First-principles data

formula  symmetry  system  functional  remark  result
cubic FeGa  Pm-3m, No. 221  -  PBEsol+DMFT  doubtful: the result may owe much to the strain of another method's geometry  largest lasting moment of a d shell in the paramagnet 0.928 μB; largest instantaneous moment of a d shell 1.939 μB; mass enhancement of the quasiparticles 2.103
cubic MnZn<sub>12</sub>  Im-3, No. 204  -  PBEsol+DMFT  -  largest lasting moment of a d shell in the paramagnet 2.024 μB; largest instantaneous moment of a d shell 2.606 μB
tetragonal BaNi<sub>2</sub>Pb<sub>2</sub>O<sub>7</sub>  I4/mmm, No. 139  at the lattice parameters of BaNi<sub>2</sub>Sn<sub>2</sub>O<sub>7</sub>  PBEsol+DMFT  -  largest lasting moment of a d shell in the paramagnet 1.875 μB; largest instantaneous moment of a d shell 1.909 μB
cubic VFe<sub>3</sub>  Pm-3m, No. 221  -0.5% strain applied along the [111] axis  PBEsol+DMFT  -  largest lasting moment of a d shell in the paramagnet 1.002 μB; largest instantaneous moment of a d shell 2.065 μB; mass enhancement of the quasiparticles 2.432
trigonal Sc<sub>2</sub>TiN<sub>3</sub>  P-3m1, No. 164  at the lattice parameters of Sc<sub>2</sub>HfN<sub>3</sub>  PBEsol+DMFT  -  largest lasting moment of a d shell in the paramagnet 0.102 μB; largest instantaneous moment of a d shell 1.372 μB; mass enhancement of the quasiparticles 1.148
L12 niobium trialuminide  -  -  PBEsol+DMFT  -  largest lasting moment of a d shell in the paramagnet 0.121 μB; largest instantaneous moment of a d shell 1.705 μB; mass enhancement of the quasiparticles 1.070
C40 niobium disilicide  P6<sub>4</sub>22, No. 181  -  PBEsol+DMFT  -  largest lasting moment of a d shell in the paramagnet 0.080 μB; largest instantaneous moment of a d shell 1.712 μB; mass enhancement of the quasiparticles 1.067
trigonal Hf<sub>2</sub>VSSe<sub>5</sub>  P3m1, No. 156  at the lattice parameters of Hf<sub>2</sub>SnSSe<sub>5</sub>  PBEsol+DMFT  -  largest lasting moment of a d shell in the paramagnet 1.236 μB; largest instantaneous moment of a d shell 2.050 μB; mass enhancement of the quasiparticles 2.170
cubic Cs<sub>2</sub>KRhF<sub>6</sub>  Fm-3m, No. 225  -  PBEsol+DMFT  -  largest lasting moment of a d shell in the paramagnet 0.000 μB; largest instantaneous moment of a d shell 0.793 μB
Fe3Cd  Cmmm  -  PBEsol+DMFT  doubtful: the cells may differ in a second way, such as a distortion that only some of them made, so their differences needn't come from the stated change  largest lasting moment of a d shell in the paramagnet 1.956 μB; largest instantaneous moment of a d shell 2.398 μB
KFePb2O6  R3  -  PBEsol+DMFT  not the ground state  largest lasting moment of a d shell in the paramagnet 2.943 μB; largest instantaneous moment of a d shell 3.192 μB
monoclinic Ti<sub>2</sub>AsS<sub>2</sub>  C2/m, No. 12  -  PBEsol+DMFT  -  largest lasting moment of a d shell in the paramagnet 0.175 μB; largest instantaneous moment of a d shell 1.535 μB; mass enhancement of the quasiparticles 1.195
tetragonal Hf<sub>2</sub>VIn  P4/mmm, No. 123  -  PBEsol+DMFT  -  largest lasting moment of a d shell in the paramagnet 0.898 μB; largest instantaneous moment of a d shell 2.021 μB; mass enhancement of the quasiparticles 1.595
HfTaNbC3  P3m1  +1.2% biaxial strain in the (11-20) plane  PBEsol+DMFT  -  largest lasting moment of a d shell in the paramagnet 0.056 μB; largest instantaneous moment of a d shell 1.656 μB; mass enhancement of the quasiparticles 1.026
LaNi2  Fd-3m  on the lattice of LaRh2  PBEsol+DMFT  -  largest lasting moment of a d shell in the paramagnet 0.084 μB; largest instantaneous moment of a d shell 1.033 μB; mass enhancement of the quasiparticles 1.412
ilmenite TiFeO3  R-3  -  PBEsol+DMFT  -  largest lasting moment of a d shell in the paramagnet 3.812 μB; largest instantaneous moment of a d shell 3.842 μB
WMoGe4  Cmmm  -  PBEsol+DMFT  -  largest lasting moment of a d shell in the paramagnet 0.046 μB; largest instantaneous moment of a d shell 1.708 μB; mass enhancement of the quasiparticles 1.040
ilmenite-type zinc metatitanate  -  +0.75% strain applied along the [0001] axis  PBEsol+DMFT  -  largest lasting moment of a d shell in the paramagnet 0.000 μB; largest instantaneous moment of a d shell 1.173 μB
Ni2PbO4  Fd-3m  -  PBEsol+DMFT  -  largest lasting moment of a d shell in the paramagnet 1.832 μB; largest instantaneous moment of a d shell 1.883 μB
CuAl2-type Ta<sub>2</sub>Ni  -  at the lattice parameters of Ta<sub>2</sub>Si  PBEsol+DMFT  -  largest lasting moment of a d shell in the paramagnet 0.055 μB; largest instantaneous moment of a d shell 1.088 μB; mass enhancement of the quasiparticles 1.059
monoclinic Ca<sub>2</sub>HfNbN<sub>4</sub>  P2/m, No. 10  -  PBEsol+DMFT  -  largest lasting moment of a d shell in the paramagnet 0.124 μB; largest instantaneous moment of a d shell 1.544 μB; mass enhancement of the quasiparticles 1.079
tetragonal LaRu<sub>2</sub>SiGeN  I4mm, No. 107  -  PBEsol+DMFT  -  largest lasting moment of a d shell in the paramagnet 0.081 μB; largest instantaneous moment of a d shell 1.441 μB; mass enhancement of the quasiparticles 1.132
tetragonal Ti<sub>3</sub>RhPt<sub>2</sub>  P4/mmm, No. 123  -  PBEsol+DMFT  -  largest lasting moment of a d shell in the paramagnet 0.282 μB; largest instantaneous moment of a d shell 1.626 μB; mass enhancement of the quasiparticles 1.246
tetragonal Sc<sub>3</sub>RhZn<sub>2</sub>  P4/mmm, No. 123  -  PBEsol+DMFT  -  largest lasting moment of a d shell in the paramagnet 0.054 μB; largest instantaneous moment of a d shell 1.186 μB; mass enhancement of the quasiparticles 1.017
orthorhombic Mg<sub>2</sub>Sc<sub>3</sub>TiC<sub>2</sub>Sn<sub>2</sub>  Fmmm, No. 69  -  PBEsol+DMFT  -  largest lasting moment of a d shell in the paramagnet 0.291 μB; largest instantaneous moment of a d shell 1.602 μB; mass enhancement of the quasiparticles 1.172
trigonal V<sub>2</sub>CuCS<sub>2</sub>  P3m1, No. 156  -  PBEsol+DMFT  -  largest lasting moment of a d shell in the paramagnet 0.242 μB; largest instantaneous moment of a d shell 1.802 μB; mass enhancement of the quasiparticles 1.227
Mo5Nb3  P4/mmm  -  PBEsol+DMFT  -  largest lasting moment of a d shell in the paramagnet 0.072 μB; largest instantaneous moment of a d shell 1.754 μB; mass enhancement of the quasiparticles 1.087
Ti<sub>3</sub>C<sub>2</sub>Si MAX phase  -  -  PBEsol+DMFT  -  largest lasting moment of a d shell in the paramagnet 0.029 μB; largest instantaneous moment of a d shell 1.544 μB; mass enhancement of the quasiparticles 1.088
tetragonal SrCoAl<sub>6</sub>  P4/mmm, No. 123  -  PBEsol+DMFT  -  largest lasting moment of a d shell in the paramagnet 0.122 μB; largest instantaneous moment of a d shell 1.303 μB; mass enhancement of the quasiparticles 1.131
tetragonal AgNi<sub>2</sub>VS<sub>4</sub>  P-42m, No. 111  +1.2% strain applied along the [110] axis  PBEsol+DMFT  -  largest lasting moment of a d shell in the paramagnet 0.457 μB; largest instantaneous moment of a d shell 1.765 μB; mass enhancement of the quasiparticles 1.974
monoclinic MnPtNi<sub>4</sub>  P2/m, No. 10  -  PBEsol+DMFT  -  largest lasting moment of a d shell in the paramagnet 3.688 μB; largest instantaneous moment of a d shell 3.827 μB
tetragonal manganese diantimonide (MnSb<sub>2</sub>)  I4/mcm, No. 140  -  PBEsol+DMFT  -  largest lasting moment of a d shell in the paramagnet 3.216 μB; largest instantaneous moment of a d shell 3.444 μB